Br<sub>4</sub>Cs<sub>2</sub>Sr [Pbam] | r2SCAN+rVV10 | V/N: 42.1 Å3/atom
Al<sub>2</sub>B<sub>3</sub>Fe<sub>3</sub>O<sub>12</sub> [Ia-3d] | r2SCAN+U | V/N: 8.1 Å3/atom
RbTlS [Pnma] | r2SCAN+rVV10 | V/N: 32.3 Å3/atom
LiS<sub>2</sub>Sc [I-42d] | HSE06 | V/N: 22.9 Å3/atom